Computed values

| formula | space group | case | method | remark | result | experiment |
|---|---|---|---|---|---|---|
| rhombohedral MgAl (10-10) | R-3m, rhombohedral | d<sub>slab</sub> = 3.5 Å | PBEsol | doubtful | density of states within about 0.2 eV of the Fermi level 0.575 states/eV per atom | - |
| orthorhombic CaZn<sub>3</sub>O<sub>4</sub> (010) | Amm2, orthorhombic | d<sub>slab</sub> = 7.8 Å | r2SCAN | doubtful: the cell's symmetry or starting geometry may have kept it from a lower structure | mean distance to the nearest neighbour 1.921 Å; distance between the film's outermost nuclei 6.884 Å; shortest distance between two atoms 1.857 Å | - |
| CdHgZnS3 | P3m1 | Mn substituting for Zn, under +2% of biaxial strain in the (0001) plane (on the ordered crystal's own axes), 1 in 4 | PBE | - | net spin moment of the cell 5 μB; largest spin moment on one atom 4.104 μB | - |
| diamond cubic silicon (111) | - | 15.7 Å thick hydrogen-passivated film | HSE06@PBE | - | calculated band gap 1.48 eV | bulk Si (cubic, Fd-3m): band gap 1.09 eV (300 K) |